Computed values

Calculations on an O atom (bonded to 2 In and 2 Ga; 3.70 Å from the defect) at an O vacancy holding one H (charge +1; as H on metal; the missing O was bonded to 1 In, 2 Ga and 1 Zn; nearest metals Zn at 2.0 Å, Ga at 2.2 Å, In at 2.3 Å, Zn at 3.3 Å and Ga at 3.4 Å) in amorphous InGaZnO4 with LAK on r²SCAN geometries (remark: such values missed their lab check; a learned potential made the glass; includes a lasting rearrangement of the glass) yield an electric quadrupole coupling constant C_Q of the O-17 nucleus of -1.55 MHz.